First-principles data

Sc2ZrAl6 (P6/mmm), neutral Zr vacancy, 54-atom cell, from the pure elements / MS-B86bl (remark: doubtful: it includes the strain energy of another functional's geometry) / defect formation enthalpy ΔH_f 2.4 eV
TlFeBr₃ (Pnma), (001) face, 22.6 Å thin film / r2SCAN / E_vac − E_CBM 3.9 eV
MnNi₂ (I4₁/amd) / HSEsol / total magnetic moment per atom 1.7 μB per atom
MgNb₂S₄ (Pnnm), (001) face, 6.7 Å thin film / r2SCAN / ⟨d_NN⟩ 2.415 Å / extent of the slab's atomic coordinates along the surface normal 5.589 Å / closest atom–atom distance 2.375 Å
Co₂NiAl₃ (P4/mmm) / r2SCAN / near-Fermi-level density of states (DOS, window half-width ≈ 0.4 eV) 0.514 states/eV per atom
TiCoAl (P6₃/mmc) / SG4 / near-Fermi-level density of states (DOS, window half-width ≈ 0.4 eV) 0.385 states/eV per atom
HfCu₂Si₂ (I4/mmm), (100) face, 5.5 Å thin film / r2SCAN / surface formation energy 1.8 J m-2
FeCo₅ (P3̄m1), (101̄0) face, 6.8 Å thin film / r2SCAN (remark: doubtful: the cells may differ in a second way, such as a distortion that only some of them made, so their differences needn't come from the stated change) / near-Fermi-level density of states (DOS, window half-width ≈ 0.2 eV) 0.931 states/eV per atom / spin polarization near the Fermi level -73.04 % / largest local magnetic moment (spin contribution) 2.759 μB
Hf3Ti2VN6 (P3m1), neutral N vacancy (site 4 of 6), 48-atom cell / HSE06 / spin polarization near the Fermi level 5.18 % / largest local magnetic moment (spin contribution) 1.755 μB
VOF2 (Pnn2) / OFR2 / largest local magnetic moment (spin contribution) 1.016 μB
Ba₂Cd₂Sb₃ (C2/m) / HSE06 / calculated widest band gap in the vicinity of the Fermi level 0.488 eV / calculated energy of the lowest unoccupied state relative to the highest occupied state 0.488 eV
La₆Co₂Pd (P3̄1m), (112̄0) face, 3.5 Å thin film / HSE12s / WF 2.7 eV
Pd₃AgCu₂ (P4/mmm), neutral Pd vacancy defect (VPd) (8-fold site), supercell size: 24 atoms, reference: pure elements / HSE06 (remark: doubtful: it includes the strain energy of another functional's geometry) / defect formation enthalpy ΔH_f 1.3 eV
Mg₄GaSn₅ (P4/mmm), (110) face, 9.4 Å thin film / PBEsol / WF 4.0 eV
ZrWMoN₂ (Cc) / PBEsol / near-Fermi-level density of states (DOS, window half-width ≈ 0.2 eV) 0.448 states/eV per atom / Hill shear modulus 133.2 GPa / Hill-averaged Young's modulus 348.2 GPa / Voigt-Reuss-Hill Poisson ratio ν_VRH 0.307 / polycrystalline longitudinal sound velocity 6.586 km s⁻¹ / speed of sound (shear waves, polycrystal) 3.472 km s⁻¹
Mg₃RhCu₂ (P3̄m1), (101̄0) face, 7.6 Å thin film / HSE06 / WF 3.8 eV
CdHg₅SeTe₅ (P1), I incorporated on the Te sublattice (ITe) (site 1 of 5), substituted fraction x = 1/10 / HSE06 (remark: doubtful: it includes the strain energy of another functional's geometry) / substitutional energy 0.1 eV
InSbS (Cm), isolated sheet, 1 monolayer / r2SCAN (remark: doubtful) / ionisation energy 6.7 eV
NbV₂C₂ (R3̄m) / PBEsol / near-Fermi-level density of states (DOS, window half-width ≈ 0.4 eV) 0.538 states/eV per atom
Ta₃MoSi₂C₆ (P3m1), P incorporated on the C sublattice (PC) (site 5 of 6), substituted fraction x = 1/24 / TASK / near-Fermi-level density of states (DOS, window half-width ≈ 0.4 eV) 0.349 states/eV per atom
wurtzite cadmium selenide (P6₃mc), Nb incorporated on the Cd sublattice (NbCd), 5.56% Nb doping / GAM (remark: doubtful: the moment doesn't fit the electron count, so bands are partly filled on this k-mesh) / net spin magnetization integrated over the cell 2.002 μB / largest local magnetic moment (spin contribution) 1.475 μB
Rh₂PtIn (P4/mmm), Zn incorporated on the In sublattice (ZnIn), substituted fraction x = 1/8 / r2SCAN+D3(BJ)-ATM+SOC / near-Fermi-level density of states (DOS, window half-width ≈ 0.4 eV) 0.835 states/eV per atom
Ti₄TaCo₅ (P4/mmm) / BEEF-vdW / total magnetic moment per atom 0.5 μB per atom
Ba₂AlSiP (P2₁/m), (010) face, 17.3 Å thin film / r2SCAN+D3(BJ) / calculated smallest valence-to-conduction band gap at the same k-point 0.474 eV
Hf₂ZrIr₉ (P4/mmm), Pd incorporated on the Ir sublattice (PdIr) (site 3 of 4), 11.1% Pd doping / HSE12+SOC / near-Fermi-level density of states (DOS, window half-width ≈ 0.4 eV) 0.401 states/eV per atom
InSb3S6 (P21/m), sheet, 2 layers / HISS+SOC (remark: doubtful: the cells may differ in a second way, such as a distortion that only some of them made, so their differences needn't come from the stated change) / E_vac − E_CBM 4.5 eV
AlB2-type magnesium diboride (P6/mmm), (101̄1) face, 10.6 Å thin film / r2SCAN / WF 3.5 eV
TlCoCl₃ (thallium cobalt trichloride) (P6₃/mmc) / HSE06 / largest local magnetic moment (spin contribution) 2.694 μB
Mn₃Fe₂Co₂ (R3̄m) / MACE-MPA-0 (machine-learned potential) / K_0 141 GPa
AuAg₅ (P6̄2m), Zn incorporated on the Ag sublattice (ZnAg) (next to 9 Ag and 3 Au), substituted fraction x = 1/30 / HSE06 (remark: doubtful) / near-Fermi-level density of states (DOS, window half-width ≈ 0.4 eV) 0.262 states/eV per atom
BaLaS₂F (P4/nmm), (100) face, 6.3 Å thin film / HSEsol / E_vac − E_CBM 3.4 eV
MnTa₂F₁₂ (P1̄), isolated sheet, 1 monolayer / HSE06 / total magnetic moment per atom 0.3 μB per atom